Simulation summary

With rev-vdW-DF2//r2SCAN+rVV10, we obtain for iPrOH adsorbed on fluorinated monoclinic ZrO2(-111), with 18.0 F per nm² (coverage 0.75 per nm², intact) (remark: not checked against measurements; the surface is metastable, as it has a lower form; a bond of the surface opens) an adsorption energy E_ads (negative = exothermic) of -1.28 eV.
With rev-vdW-DF2, we obtain for SiH3 on Cp-precovered Mo(110) (2.3 Cp/nm²) (cell cross-section 1.75 nm^2) (remark: this method missed its lab check on clean surfaces; the clean surface's cell may differ in width) an adsorption energy difference from the bare surface (positive if weaker) of -0.13 eV.
With r2SCAN, we obtain for Au migration by the vacancy mechanism in OsAl (Pm-3m) (on Al's site, paired with a vacancy of Al) a QB(Au, TS) from Bader charge analysis of -1.27 e, an Au magnetic moment at the saddle point of 0 Bohr magnetons, a relaxation volume at the saddle point of 8.8 Å3, a shortest Au-Al interatomic distance at the saddle point of 2.63 Å and a shortest Au-Os interatomic distance at the saddle point of 2.71 Å.
With RPBE//rev-vdW-DF2, we obtain for SiH3Cl* ⟶ SiH2Cl* + H* on a 5.1 nm⁻² F-precovered, Si-terminated PtSi(011) surface (b < a < c) (cell cross-section 1.58 nm^2) (remark: the surface itself rearranges; the layer rearranges into a higher form than its reference, and a lower one may exist; the products may have a lower form, or attract; the top lies below the separated reactants or products) an Ea,rev (from separately adsorbed products) of -0.26 eV.
Calculations on S substituting for one Ru atom at a depth of 4.2 Å in Al/Ru-terminated RuAl(110) with rev-vdW-DF2 (remark: this method missed its lab check on pure metals) yield a substitution energy of S for Ru (S referenced to gas-phase H2S minus H2, Ru to solid Ru) of 1.23 eV.
Calculations on iridium at an interstitial site in corundum (Al2O3) (charge 0, spin 1/2, about C1 symmetry, nucleus: Al with 5 O at 1.80 to 2.02 Å, 2.4 Å from the atom with the most spin) with r2SCAN on HSE06 geometries (remark: this charge is never the stable one) yield a ∫(ρ↑ − ρ↓) dV over the atom's Voronoi cell of -0.010 electrons.
Calculations on carbon at an interstitial site in galena (PbS) (chemical potentials referenced to the elemental phases) with rev-vdW-DF2 with HSE06 band edges (remark: a lower state may be missing; not checked against measurements) yield a formation energy (EF = Eg/2) of 4.36 eV and a thermodynamically stable charge state at EF = E_VBM + Eg/2 of 0.00 e.
With rev-vdW-DF2//r2SCAN+rVV10, we obtain for the reaction Cu* + Br* + HCl(g) → Cu vacancy + CuCl(g) + HBr(g) at a top Cu atom (originally bonded to 3 Br) on CuBr(110) (1.78 nm² cell) (remark: r2SCAN+rVV10 missed its lab check on which materials etch; the whole slab distorted, so it may not be the real surface) a net reaction energy per atom removed of 2.71 eV.
Calculations on a Ge dangling bond backed by two Si and one Ge near the interface of SiO2 on relaxed Si0.5Ge0.5(001) (0.5 Å into the Si0.5Ge0.5 from interface 2, total charge +1, reaction: Ge-H + H in a bond of the channel → bare Ge + H2) with r2SCAN + transition-state theory with a kT/h prefactor (remark: one path at one site in one model; the reactants have a lower arrangement; the same calculation in HSE06 missed its lab check) yield a decadic logarithm of the forward rate constant in 1/s, corrected for zero-point energy, at 125 °C of 2.0 and a decadic logarithm of the forward rate constant in 1/s, corrected for zero-point energy, at 400 °C of 6.7.
Calculations on gallium-doped ZrO2 in the polar Pca2_1 phase, Ga on 6.25% of cation sites with compensating V_O on 1.56% of O sites (-2% biaxially strained (001) film, disorder represented by a single Zr30Ga2O63 SQS, concerted polarization flip along the tetragonal pathway) with r2SCAN (remark: the same calculation in r2SCAN+rVV10 missed its lab check; real films switch at far lower fields) yield a homogeneous-switching coercive field from the path's steepest slope, forward of 10.2 MV/cm and an intrinsic coercive field from max. dE/dP along the path, backward switching of 6.0 MV/cm.
Calculations on the open step along [11-2] on the (111) surface of NiSi2 (fluorite structure, unreconstructed, single-layer step) with LDA on rescaled PBEsol geometries (remark: the same calculation in r2SCAN+rVV10 missed its lab check) yield a formation energy per unit step length extrapolated to the non-interacting step limit from terrace widths between 3.8 and 13.3 Å of 184.9 meV/Å.
Calculations on a vacuum-separated Hf0.5Zr0.5O2 (100) slab containing 8 cation planes and constructed from the tetragonal structure (space group P42/nmc) (orientation given in the axes of a 3.6 × 3.6 × 5.2 Å cell, Hf planes alternating with Zr planes, 1 H2O per surface, in-plane cell area 37 Å²) with r2SCAN+rVV10 (remark: not checked against measurements; it may have no barrier to the lower form; only metastable) yield a mean nearest-neighbor cation–anion distance in cation layer 1 from the surface (two-face average) of 2.089 Å, a mean nearest-neighbor cation–anion distance in cation layer 2 from the surface (two-face average) of 2.163 Å, a mean nearest-neighbor cation–anion distance in cation layer 3 from the surface (two-face average) of 2.140 Å and a mean nearest-neighbor cation–anion distance in cation layer 4 from the surface (two-face average) of 2.150 Å.